Computed values

Within r²SCAN+U, TlCaCeBr<sub>6</sub> [P-31c] is found to have a mean Bader basin volume (Tl) of 34.9 Å³, a mean Bader basin volume (Ca) of 13.9 Å³, a mean Bader basin volume (Ce) of 21.2 Å³ and a mean Bader basin volume (Br) of 44.1 Å³. Hf<sub>4</sub>Co<sub>4</sub>Si<sub>7</sub> [I4/mmm] was studied in r2SCAN meta-GGA, where its nearest neighbours (Co–Si) equals 2.34 Å, its nearest neighbours (Si–Si) equals 2.35 Å and its nearest neighbours (Hf–Si) equals 2.70 Å.